Formula	Symmetry	Theory	p-type pinning energy E_pin(p) − E_VBM [eV]	n-type pinning energy below the conduction band minimum [eV]
ZnGaAsS	R3m, #160	r²SCAN with HSE06 band edges	-0.30	0.31